Simulation summary

RPBE on r²SCAN geometries gives the P recoil in InP [F-43m] (bonded to 4 In, 144-atom cell at 0 K, kicked about 3° off [-1-1-1], 3° from pointing at a bonded neighbour, on a line that passes 0.1 Å from the In atom 2.5 Å ahead, one trajectory after a recoil of 17.2 eV) (remark: not checked against measurements) a total formation energy of the relaxed residual defects of 4.85 eV.

r²SCAN gives a recoiling In atom in InGaAs2 (CuAu-ordered zinc blende structure, bonded to 4 As, 144-atom cell at 0 K, kicked along [0.59 -0.24 1], 47° from pointing at a bonded neighbour, on a line that passes 1.1 Å from the As atom 4.7 Å ahead, one trajectory after a recoil of 13.1 eV) (remark: not checked against measurements) a total formation energy of the relaxed residual defects of 3.86 eV.

RPBE on r²SCAN geometries predicts that the Sb recoil in GaSb [F-43m] (bonded to 4 Ga, 144-atom cell at 0 K, kicked along [0.32 -0.48 1], 26° from pointing at a bonded neighbour, on a line that passes 1.2 Å from the Ga atom 2.4 Å ahead, one trajectory after a recoil of 11.9 eV) (remark: not checked against measurements) has a total formation energy of the relaxed residual defects of 3.14 eV.

RPBE on r²SCAN geometries gives the Te recoil in Sb2Te3 (tetradymite structure, bonded to 6 Sb, 140-atom cell at 0 K, at r2SCAN+rVV10's lattice, kicked about 3° off the line of one of its bonds, towards that neighbour, 3° from pointing at a bonded neighbour, 132° from the c axis, on a line that passes 0.2 Å from the Sb atom 3.2 Å ahead, one trajectory after a recoil of 9.09 eV) (remark: not checked against measurements) a total formation energy of the relaxed residual defects of 1.13 eV.

PBEsol on r²SCAN geometries predicts that a recoiling Se atom in WSe2 (2H polytype, bonded to 3 W, 150-atom cell at 0 K, at r2SCAN+rVV10's lattice, kicked along [-1 0.24 0.76 0.03], 38° from pointing at a bonded neighbour, on a line that passes 1.0 Å from the Se atom 3.1 Å ahead, one trajectory after a recoil of 27.1 eV) (remark: not checked against measurements) has a total formation energy of the relaxed residual defects of 6.27 eV.

HSE06 on r²SCAN geometries predicts that the W recoil in WS2 (2H polytype, bonded to 6 S, 150-atom cell at 0 K, at r2SCAN+rVV10's lattice, kicked along [-0.32 1 -0.68 -0.47], 16° from pointing at a bonded neighbour, on a line that passes 0.7 Å from the S atom 2.3 Å ahead, one trajectory after a recoil of 18.8 eV) (remark: not checked against measurements) has a total formation energy of the relaxed residual defects of 10.26 eV.